First-principles data

With PBEsol on HSE06 geometries, we obtain for Ca on the Ga site (CaGa) in hexagonal gallium(III) nitride (charge +1, spin 1, about Cs symmetry, nucleus: Ga with 4 N at 1.92 to 1.96 Å, 1.96 Å from the atom with the most spin, mean of 4 alike) a CQ(⁶⁹Ga) of 13.0 MHz and a net unpaired spin inside the atomic Voronoi polyhedron of -0.001 electrons.

Calculations on the Hf–Mg complex (HfGa–MgGa) in β-gallium(III) oxide (space group C2/m) (charge +1, spin 1/2, on the Ga site with 6 O at a mean 2.00 Å and the Ga site with 6 O at a mean 2.00 Å, about C1 symmetry, nucleus: Ga with 6 O at 1.93 to 2.09 Å, 2.09 Å from the atom with the most spin) with HSE06 yield a CQ(⁶⁹Ga) of 18.7 MHz, a quadrupole asymmetry parameter of 0.13, a net unpaired spin inside the atomic Voronoi polyhedron of -0.006 electrons, an atomic s spin population ρs (PAW sphere) of -0.003 electrons and a PAW-sphere p spin population of the atom of -0.005 electrons.